Zr-Bi compound Zr3Bi (space group I-4); r²SCAN, with independent particles; k_film(365 nm): 2.16; film refractive index at 365 nm: 2.65
Zr3O3N2 (space group Cmcm); HSE06+D3; formation energy from the elements: -2.7 eV/atom
MgCd2Te3 (space group Cc); TASK; computed difference between the minimum direct gap and the fundamental gap with the TASK functional: 0.00 eV
Ti5ON4 (space group Immm), anion: N; r²SCAN; hydrolysis energy (forming NH3): -1.43 eV per H₂O
Li-Ho-Al compound LiHo4Al3 (space group I4/mmm); r²SCAN; mean atomic volume: 23 Å³ per atom
Ca-Mg-Sn compound CaMg4Sn2 (space group P42/mnm); r²SCAN; mean atomic volume: 25 Å³ per atom
NaP (space group P212121); r²SCAN; crystal density: 2.11 g/cm³; energy relative to competing phases: -21 meV per atom; cohesive energy: 2.74 eV/atom
GdSbTe3 (space group R3m); Boltzmann equation in r²SCAN+rVV10; wave-like tunneling fraction of the lattice thermal conductivity at 300 K from the Boltzmann transport equation with r2SCAN: 3.10 %; r2SCAN average phonon linewidth-to-frequency ratio at 300 K: 1.6 %
lanthanum rhodium phosphide (LaRh3P) (space group P4mm), spin-orbit: if heavy; isotropic Eliashberg theory in r²SCAN; r2SCAN-based isotropic Migdal–Eliashberg critical temperature corrected for spin-orbit interaction where applicable: 0.4 K
calcium yttrium oxide (Ca2Y2O5) (space group Cmce), temperature: 300; Boltzmann equation in the hybrid HSE06; average lattice thermal conductivity at 300 K from the Boltzmann transport equation (HSE06): 3.05 W/(m K); lowest directional lattice thermal conductivity at 300 K from the Boltzmann transport equation with HSE06: 2.67 W/(m K); lattice thermal conductivity anisotropy ratio κ_max/κ_min at 300 K (BTE, HSE06): 1.22; mean relative phonon linewidth at 300 K (BTE, HSE06): 4.02 %; coherence (tunnelling) conductivity normalised to total κL at 300 K (HSE06 + BTE): 23.95 %
zirconium iron silicide (Zr3Fe2Si3) (space group Cmcm); r²SCAN; computed band gap: 0.0 eV
ordered MgTe0.75S0.25 (space group Pmm2); r²SCAN; high-frequency dielectric constant ε∞: 4.78
Sc-Ni-In compound Sc3Ni2In3 (space group P-62m), (0001) slab, NSP calculation; r²SCAN; surface energy σ: 1.4 J m⁻²
Ca3InSbO7 (space group I4mm); HSE; net magnetization: 0.0 μ_B/atom
Lu3Cu4Si4 (space group Immm); r²SCAN; mean atomic volume: 16 Å³ per atom
ordered ZnSe0.75S0.25 (space group I-42m), temperature: 300; r²SCAN+rVV10; lattice thermal conductivity along the most conductive direction at 300 K (BTE, r2SCAN): 17.55 W/(m K); directionally averaged lattice thermal conductivity κl at 300 K for a monoisotopic composition (Peierls–Boltzmann equation, r2SCAN): 17.80 W/(m K); 4ph scattering rate Γ_4ph normalised by the total rate for heat-carrying modes at 300 K (BTE with r2SCAN force constants): 15.0 %; MFP below which phonons contribute 50% of κ_lat at 300 K (r²SCAN, BTE): 290.4 nm; a-axis lattice thermal conductivity at 300 K (r2SCAN, phonon BTE): 16.86 W/(m K); component of the lattice thermal conductivity tensor along b at 300 K (DFT-r2SCAN, BTE): 16.86 W/(m K)